{"compound": "SnTeSe", "space_group": "C2/m", "system": "300 K", "method": "r2SCAN+rVV10", "median phonon group velocity (heat-carrying modes, κ_max direction) [km s⁻¹]": 1.6, "median heat-carrier lifetime in the most thermally conductive direction [ps]": 8.2}
{"compound": "Ca2TeF2", "space_group": "I4/mmm", "method": "r2SCAN", "highest longitudinal-optic (LO) polar mode frequency [cm-1]": 419}
{"compound": "Sn₃Sr₁₄As₁₂", "space_group": "R3", "method": "r2SCAN and r2SCAN+rVV10", "remark": "signs depend on the cell's orientation", "33 component of the linear electro-optic tensor r [pm/V]": -1.90, "51 component of the linear electro-optic tensor r [pm/V]": 1.65, "22 component of the linear electro-optic tensor r [pm/V]": 1.28, "13 component of the linear electro-optic tensor r [pm/V]": 1.18, "11 component of the linear electro-optic tensor r [pm/V]": 0.62, "41 component of the linear electro-optic tensor r [pm/V]": -0.42}
{"compound": "NaTmS2", "space_group": "R-3m", "method": "r2SCAN", "specific heat at constant volume at 298 K [kJ/(kg K)]": 0.362}